Simulation summary

Formula; Space group; Functional; Maximum polar-mode LO frequency ωLO [cm^-1]
W2MoSe4S2; P3m1; r2SCAN and r2SCAN+rVV10; 426
spinel Sc₂MnSe₄; -; r2SCAN and PBEsol+U; 298
lithium thallium molybdenum oxide LiTl₃Mo₂O₈; P6₃mc, hexagonal; DFT (r2SCAN); 979
In3GaO6; Cmc21; DFT (r2SCAN); 708
gillespite II (FeBaSi₄O₁₀); -; r2SCAN+U and HSE06; 1262
orthorhombic perovskite ScNdO₃; -; DFT (r2SCAN); 663
VIrSn; F-43m; DFT (r2SCAN); 249
potassium copper thorium sulfide KCuThS₃; Cmcm, orthorhombic; DFT (r2SCAN); 329
BiScSe3; P21/m; r2SCAN and r2SCAN+rVV10; 295
ordered Cd₀.₂₅Zn₀.₇₅S; P4̄3m, cubic; DFT (r2SCAN); 329
YGaS3; Ama2; r2SCAN and r2SCAN+rVV10; 428
Sr3MnTi2O9; P-3m1; r2SCAN+U and HSE06; 836
Sr3Ga2P4; C2/c; DFT (r2SCAN); 358
Cu3NbTe2Se2; Cmm2; r2SCAN and r2SCAN+rVV10; 312
yttrium nickel aluminum sulfide Y₃NiAlS₇; P6₃, hexagonal; r2SCAN and HSE06; 503
lithium copper oxide Li₂CuO₂; Immm, orthorhombic; r2SCAN and HSE06; 716
Gd₂Si₂O₇; C2/m, monoclinic; r2SCAN and HSE06; 1129
PtTe2F; C2/m; r2SCAN and r2SCAN+rVV10; 420
lanthanum copper oxide LaCu₂O₄; I4₁/a, tetragonal; r2SCAN and HSE06; 626
huntite-type GdCr₃B₄O₁₂; -; r2SCAN+U and HSE06; 1449
Ba(C₂H₂O₄)(C₂O₄)·2H₂O; C2/c, monoclinic; r2SCAN and r2SCAN+rVV10; 3691
ordered In₀.₅Ga₁.₅O₃; Cm, monoclinic; DFT (r2SCAN); 811
delta-GeS₂; -; r2SCAN and r2SCAN+rVV10; 433
AuAsS; Pca21; r2SCAN and r2SCAN+rVV10; 367
ordered Ta₁.₈Nb₀.₂O₅; I4̄, tetragonal; DFT (r2SCAN); 1012
Sr2MnZrS5; Cmc21; r2SCAN and PBEsol+U; 359
magnesium aluminum titanium oxide MgAl₂TiO₆; R3, rhombohedral; DFT (r2SCAN); 839
CdZnS2; P3m1; DFT (r2SCAN); 340
yttrium scandium oxide Y₇ScO₁₂; C2/c, monoclinic; DFT (r2SCAN); 630
BaZn2(PO4)2; P21/c; DFT (r2SCAN); 1151
MoWSe₃S; P6̄m2, hexagonal; r2SCAN and r2SCAN+rVV10; 423
ordered Hg₀.₂₅Cd₀.₇₅Se; Pmn2₁, orthorhombic; r2SCAN and r2SCAN+rVV10; 201